DFT results

r²SCAN on HSE06 geometries predicts that a nearest-neighbor Si_Zr–N_O pair in monoclinic zirconium dioxide in #14 (charge +2, spin 1/2, on the O site with 3 Zr at a mean 2.09 Å, about C1 symmetry, nucleus: Zr with 6 O at 2.05 to 2.28 Å and 1 N at 2.24 Å, 2.24 Å from the atom with the most spin) has an e²qQ/h (⁹¹Zr) of 28.9 MHz and a net unpaired spin inside the atomic Voronoi polyhedron of -0.010 electrons.

PBEsol on HSE06 geometries predicts that a nearest-neighbor Y_Hf–F_O pair in HfZrO4 (HZO) in #7 (polar orthorhombic phase, Hf and Zr in alternate (001) planes, charge -1, spin 1/2, on the O site with 1 Hf and 2 Zr at a mean 2.11 Å, about C1 symmetry, nucleus: Zr with 6 O at 2.11 to 2.39 Å and 1 F at 2.18 Å, with the most spin) (remark: not checked against measurements; this charge is never the stable one) has an e²qQ/h (⁹¹Zr) of 22.0 MHz.